Calculated properties

MgLiCuSiSTe3 (space group P1, no. 1) by LDA -> electron effective mass 0.33 m_e
Li3SbO4 (space group P2/c) by LDA -> electron effective mass 0.56 m_e
Sn2ZnO3 (space group Pmn21), sheet, 2 layers by LDA -> electron effective mass 0.58 m_e
CaMgSbI (space group R-3m, no. 166) by r2SCAN+D3(BJ) -> electron effective mass 0.38 m_e
SrYCuS3 (space group P21/m, no. 11) by r²SCAN (remark: doubtful) -> electron effective mass 0.54 m_e
InSnI3 (space group C2/m, no. 12) by LDA -> electron effective mass 0.42 m_e
Cu3AgAl4O8 (space group R-3m, no. 166) by GGA-PBEsol -> electron effective mass 0.64 m_e
HfPt2S3Se3 (space group Cm, no. 8), two-dimensional (2D) nanosheet, 2 layers thick by rVV10 -> electron effective mass 0.89 m_e